DFT results

We ran r²SCAN+rVV10 on an Al atom (in CH3AlCl; bonded to C and Cl, and to 2 O of the surface) of the adsorbed product of the step O-H* + AlMe2Cl → O-AlMeCl* + CH4 on hydroxyl-covered hexagonal La2O3(0001) bearing 10.0 OH groups per square nanometer (areal coverage of 0.83 per square nanometer) (remark: one of several forms of this termination; the surface is metastable, as it has a lower form; the product may have lower forms) and found that its bond length Al-C is 1.97 Å, its bond length Al-Cl is 2.21 Å, its shortest bond length Al-O (to the surface) is 1.75 Å, its longest bond length Al-O (to the surface) is 1.79 Å and its height above the adsorbate-free surface's top heavy atom is 0.9 Å.